Relaxed structures from a DFT study of the etch step (*Ge)SiI3 + HF(g) → *GeH + SiI3F(g) (HF breaking the last Si-Ge back bond) on Ge(111), with one H on each top Ge atom

They can include metastable forms, forms that only their symmetry keeps from distorting, and reference structures, such as a clean host or a free molecule. Many lattices were held, and may come from another functional. Learned potentials proposed many of the starting structures, and made any amorphous part.

A slab (1 F, 54 Ge, 18 H, 3 I and 1 Si atoms), relaxed in r2SCAN+rVV10 with the first 27 atoms held:
77
Lattice="11.9997 0 0 -5.9999 10.3921 0 0 0 27.5" pbc="T T F"
H 0 0 6
H 4 0 6
H 8 0 6
H -2 3.464 6
H 2 3.464 6
H 6 3.464 6
H -4 6.928 6
H 0 6.928 6
H 4 6.928 6
Ge 0 0 7.541
Ge 4 0 7.541
Ge 8 0 7.541
Ge -2 3.464 7.541
Ge 2 3.464 7.541
Ge 6 3.464 7.541
Ge -4 6.928 7.541
Ge 0 6.928 7.541
Ge 4 6.928 7.541
Ge 0 2.309 8.358
Ge 4 2.309 8.358
Ge 8 2.309 8.358
Ge -2 5.773 8.358
Ge 2 5.773 8.358
Ge 6 5.773 8.358
Ge -4 9.237 8.358
Ge 0 9.237 8.358
Ge 4 9.237 8.358
Ge -0.002 2.313 10.794
Ge 3.997 2.321 10.789
Ge 8.002 2.307 10.788
Ge -1.997 5.768 10.793
Ge 1.999 5.774 10.81
Ge 5.996 5.777 10.808
Ge -4.007 9.231 10.79
Ge 0.01 9.233 10.789
Ge 4.004 9.233 10.809
Ge 2.003 1.15 11.579
Ge 5.995 1.154 11.575
Ge 10.002 1.154 11.615
Ge 0.001 4.618 11.636
Ge 4 4.627 11.649
Ge 8.001 4.614 11.604
Ge -1.996 8.085 11.577
Ge 2.009 8.079 11.647
Ge 5.999 8.079 11.659
Ge 2.011 1.142 13.999
Ge 5.982 1.149 13.994
Ge 8.004 4.609 14.043
Ge -1.991 8.096 13.998
Ge 10.003 1.151 14.059
Ge 0.001 4.616 14.085
Ge 3.999 4.607 14.114
Ge 1.992 8.093 14.111
Ge 6.026 8.092 14.13
Ge 0.024 0.033 14.848
Ge 7.974 0.034 14.825
Ge 1.993 3.42 14.838
Ge 6.016 3.432 14.829
Ge 9.997 3.457 14.85
Ge -3.944 6.915 14.819
Ge -0.028 6.937 14.841
Ge -2 10.39 14.814
Ge 4.006 6.932 14.914
H 4.012 0 16.359
H 0.091 0.127 16.383
H 7.883 0.108 16.364
H 1.986 3.299 16.376
H 6.044 3.336 16.372
H 9.982 3.453 16.4
H -3.793 6.884 16.351
H -0.121 6.985 16.382
Si 3.985 6.957 17.332
F -4.241 9.011 17.803
H -4.705 8.228 18.005
I 2.088 5.733 18.3
I 6.024 5.905 18.303
I 3.939 9.224 18.282

A slab (1 F, 54 Ge, 18 H, 3 I and 1 Si atoms), relaxed in r2SCAN+rVV10 with the first 27 atoms held:
77
Lattice="11.9997 0 0 -5.9999 10.3921 0 0 0 27.5" pbc="T T F"
H 0 0 6
H 4 0 6
H 8 0 6
H -2 3.464 6
H 2 3.464 6
H 6 3.464 6
H -4 6.928 6
H 0 6.928 6
H 4 6.928 6
Ge 0 0 7.541
Ge 4 0 7.541
Ge 8 0 7.541
Ge -2 3.464 7.541
Ge 2 3.464 7.541
Ge 6 3.464 7.541
Ge -4 6.928 7.541
Ge 0 6.928 7.541
Ge 4 6.928 7.541
Ge 0 2.309 8.358
Ge 4 2.309 8.358
Ge 8 2.309 8.358
Ge -2 5.773 8.358
Ge 2 5.773 8.358
Ge 6 5.773 8.358
Ge -4 9.237 8.358
Ge 0 9.237 8.358
Ge 4 9.237 8.358
Ge 0 2.309 10.795
Ge 4.001 2.307 10.794
Ge 8.001 2.31 10.795
Ge -1.999 5.773 10.795
Ge 1.999 5.774 10.796
Ge 6.001 5.773 10.796
Ge -4.001 9.24 10.793
Ge 0 9.238 10.794
Ge 3.998 9.238 10.796
Ge 2.001 1.156 11.613
Ge 6.003 1.154 11.614
Ge 10.001 1.154 11.615
Ge 0.002 4.616 11.614
Ge 4.001 4.616 11.607
Ge 8.002 4.618 11.615
Ge -2.001 8.084 11.605
Ge 1.999 8.083 11.617
Ge 6.001 8.084 11.611
Ge 4.004 4.617 14.049
Ge -2.003 8.087 14.045
Ge 2.002 1.156 14.056
Ge 6.003 1.152 14.058
Ge 10.002 1.152 14.059
Ge 0.002 4.615 14.056
Ge 8.004 4.617 14.06
Ge 1.998 8.083 14.062
Ge 6.003 8.085 14.054
Ge 0.006 0 14.846
Ge 4.002 0 14.844
Ge -1.994 3.459 14.848
Ge 2.007 3.465 14.843
Ge 6.003 3.462 14.842
Ge -3.996 6.928 14.839
Ge -0.008 6.926 14.83
Ge 4.004 6.926 14.818
Ge 2.003 10.391 14.851
H 0.02 0.009 16.393
H -1.977 3.452 16.4
H 2.015 3.465 16.394
H 6 3.46 16.393
H -3.98 6.935 16.39
H -0.033 6.927 16.381
H 4.004 6.909 16.357
H -1.995 10.385 16.395
H 2.003 10.387 16.402
F 4.53 9.001 18.267
I 1.932 7.15 18.946
I 5.798 6.073 18.996
Si 4.21 7.871 19.336
I 4.462 8.856 21.533

A slab (1 F, 54 Ge, 18 H, 3 I and 1 Si atoms), relaxed in r2SCAN+rVV10 with the first 27 atoms held:
77
Lattice="11.9997 0 0 -5.9999 10.3921 0 0 0 27.5" pbc="T T F"
H 0 0 6
H 4 0 6
H 8 0 6
H -2 3.464 6
H 2 3.464 6
H 6 3.464 6
H -4 6.928 6
H 0 6.928 6
H 4 6.928 6
Ge 0 0 7.541
Ge 4 0 7.541
Ge 8 0 7.541
Ge -2 3.464 7.541
Ge 2 3.464 7.541
Ge 6 3.464 7.541
Ge -4 6.928 7.541
Ge 0 6.928 7.541
Ge 4 6.928 7.541
Ge 0 2.309 8.358
Ge 4 2.309 8.358
Ge 8 2.309 8.358
Ge -2 5.773 8.358
Ge 2 5.773 8.358
Ge 6 5.773 8.358
Ge -4 9.237 8.358
Ge 0 9.237 8.358
Ge 4 9.237 8.358
Ge 0 2.303 10.787
Ge 4.004 2.318 10.789
Ge 8.003 2.31 10.794
Ge -2.003 5.768 10.791
Ge 2 5.771 10.807
Ge 5.998 5.77 10.808
Ge -4.015 9.228 10.788
Ge 0.004 9.229 10.79
Ge 3.993 9.231 10.809
Ge 2.01 1.15 11.572
Ge 5.999 1.148 11.581
Ge 10.003 1.151 11.618
Ge -0.002 4.609 11.607
Ge 4.001 4.624 11.649
Ge 8.001 4.617 11.628
Ge -2.006 8.085 11.578
Ge 5.989 8.075 11.649
Ge 2 8.074 11.656
Ge 5.994 1.143 14.002
Ge 2.022 1.152 13.992
Ge -0.004 4.615 14.047
Ge -2.008 8.102 13.999
Ge 10.001 1.153 14.061
Ge 4.002 4.61 14.116
Ge 8 4.62 14.076
Ge 1.976 8.094 14.129
Ge 6.012 8.096 14.114
Ge 0.035 0.038 14.828
Ge 4.005 0.002 14.817
Ge 1.987 3.434 14.828
Ge 6.014 3.423 14.835
Ge -1.996 3.46 14.846
Ge -3.965 6.938 14.842
Ge -0.053 6.922 14.819
Ge 7.983 0.035 14.85
Ge 3.998 6.935 14.914
H 3.997 0.004 16.363
H 0.134 0.111 16.366
H 7.924 0.129 16.385
H 1.967 3.335 16.371
H 6.031 3.303 16.373
H -1.979 3.461 16.397
H -0.197 6.894 16.352
H -3.863 6.98 16.382
Si 4.029 6.964 17.332
F 0.247 9.028 17.812
H 0.712 8.246 18.017
I 5.922 5.738 18.305
I 1.985 5.918 18.301
I 4.081 9.229 18.288

A slab (1 F, 54 Ge, 18 H, 3 I and 1 Si atoms), relaxed in r2SCAN+rVV10 with the first 27 atoms held:
77
Lattice="11.9997 0 0 -5.9999 10.3921 0 0 0 27.5" pbc="T T F"
H 0 0 6
H 4 0 6
H 8 0 6
H -2 3.464 6
H 2 3.464 6
H 6 3.464 6
H -4 6.928 6
H 0 6.928 6
H 4 6.928 6
Ge 0 0 7.541
Ge 4 0 7.541
Ge 8 0 7.541
Ge -2 3.464 7.541
Ge 2 3.464 7.541
Ge 6 3.464 7.541
Ge -4 6.928 7.541
Ge 0 6.928 7.541
Ge 4 6.928 7.541
Ge 0 2.309 8.358
Ge 4 2.309 8.358
Ge 8 2.309 8.358
Ge -2 5.773 8.358
Ge 2 5.773 8.358
Ge 6 5.773 8.358
Ge -4 9.237 8.358
Ge 0 9.237 8.358
Ge 4 9.237 8.358
Ge 0.004 2.308 10.782
Ge 4.003 2.323 10.796
Ge 8.003 2.311 10.784
Ge -1.997 5.78 10.786
Ge 2.01 5.778 10.805
Ge 5.997 5.781 10.805
Ge -4.005 9.233 10.799
Ge 0.01 9.236 10.799
Ge 4.004 9.233 10.806
Ge 2.007 1.154 11.589
Ge 6.002 1.157 11.59
Ge 10.004 1.157 11.594
Ge 0.003 4.617 11.584
Ge 8.005 4.62 11.59
Ge -1.996 8.088 11.604
Ge 4.006 4.629 11.657
Ge 2.01 8.081 11.655
Ge 5.997 8.08 11.661
Ge 2.007 1.15 14.017
Ge 5.997 1.156 14.02
Ge 10.003 1.16 14.027
Ge -0.003 4.597 14.011
Ge 8.007 4.618 14.02
Ge -2.005 8.095 14.043
Ge 4.003 4.613 14.128
Ge 2.01 8.093 14.126
Ge 6.012 8.085 14.135
Ge 0.005 0.033 14.836
Ge 4.004 0.012 14.831
Ge 7.999 0.039 14.835
Ge 1.976 3.441 14.829
Ge 6.034 3.448 14.835
Ge 9.999 3.463 14.819
Ge -3.968 6.904 14.849
Ge -0.016 6.9 14.794
Ge 4.005 6.926 14.965
H 4.005 0.039 16.376
H 0.013 0.136 16.378
H 8.004 0.14 16.375
H 1.878 3.39 16.369
H 6.123 3.401 16.377
H -1.986 3.472 16.368
H -3.876 6.839 16.386
H -0.045 6.792 16.351
H -1.099 7.633 17.337
Si 4.011 6.932 17.409
F -1.741 8.124 17.803
I 6.007 8.012 18.349
I 3.951 4.66 18.354
I 2.067 8.115 18.366

A slab (1 F, 54 Ge, 18 H, 3 I and 1 Si atoms), relaxed in r2SCAN+rVV10 with the first 27 atoms held:
77
Lattice="11.9997 0 0 -5.9999 10.3921 0 0 0 27.5" pbc="T T F"
H 0 0 6
H 4 0 6
H 8 0 6
H -2 3.464 6
H 2 3.464 6
H 6 3.464 6
H -4 6.928 6
H 0 6.928 6
H 4 6.928 6
Ge 0 0 7.541
Ge 4 0 7.541
Ge 8 0 7.541
Ge -2 3.464 7.541
Ge 2 3.464 7.541
Ge 6 3.464 7.541
Ge -4 6.928 7.541
Ge 0 6.928 7.541
Ge 4 6.928 7.541
Ge 0 2.309 8.358
Ge 4 2.309 8.358
Ge 8 2.309 8.358
Ge -2 5.773 8.358
Ge 2 5.773 8.358
Ge 6 5.773 8.358
Ge -4 9.237 8.358
Ge 0 9.237 8.358
Ge 4 9.237 8.358
Ge -0.004 2.312 10.793
Ge 4.001 2.318 10.787
Ge 8.002 2.311 10.788
Ge -1.999 5.766 10.792
Ge 2.001 5.768 10.808
Ge 5.999 5.776 10.81
Ge -4.011 9.232 10.788
Ge 0.008 9.226 10.787
Ge 4.003 9.236 10.809
Ge 6 1.146 11.567
Ge 2.005 1.153 11.574
Ge 9.998 1.157 11.618
Ge 0 4.616 11.631
Ge 4.002 4.622 11.647
Ge 8.002 4.616 11.621
Ge -2.002 8.082 11.573
Ge 2.009 8.074 11.641
Ge 5.996 8.079 11.658
Ge 2.021 1.149 13.992
Ge 5.992 1.134 13.984
Ge -2.004 8.09 13.991
Ge 9.998 1.158 14.06
Ge 0.004 4.614 14.08
Ge 4.009 4.595 14.111
Ge 8.002 4.619 14.066
Ge 1.99 8.083 14.102
Ge 6.023 8.093 14.127
Ge 0.026 0.043 14.822
Ge 7.981 0.02 14.828
Ge 1.997 3.424 14.841
Ge 6.022 3.41 14.823
Ge -3.954 6.928 14.849
Ge -0.037 6.936 14.83
Ge -1.995 10.384 14.8
Ge -2 3.463 14.858
Ge 4.007 6.922 14.899
H -1.98 10.391 16.345
H 7.901 0.08 16.371
H 0.096 0.17 16.355
H 1.991 3.309 16.381
H 6.039 3.277 16.36
H 9.999 3.455 16.408
H -3.832 6.951 16.383
H -0.14 6.988 16.369
Si 4.029 6.882 17.315
F -4.277 9.139 17.892
H -5.191 9.081 18.064
I 5.978 5.706 18.247
I 2.032 5.843 18.295
I 4.138 9.173 18.284
